DFT results

Crystal, Symmetry, Case, Method, Computed electronic band gap [eV]
BGaP2, P-4m2, "+1.6% uniaxial strain along [100], other dimensions held", HSEsol, 1.12
Al3CuTa2, R-3m, -, hybrid DFT (HSE06), 0.00
Ti2TaCN2, Imm2, -, LDA (VWN), 0.00
NPtScTi2, I4/mcm, -, rev-vdW-DF2, 0.00
RuGe2, C2/m, "+1% uniaxial strain along [100], other dimensions held", r²SCAN+rVV10, 0.00
BaO7Te2Zn, Ama2, -2% biaxial strain in the (001) plane, r²SCAN+D3(BJ)+SOC, 2.53
O3SiZn, Amm2, on the lattice of ZnGeO3, CAM-B3LYP, 7.71
BiNa2O6Ta, R3, -1.6% biaxial strain in the (10-10) plane, v2-sregTM, 1.71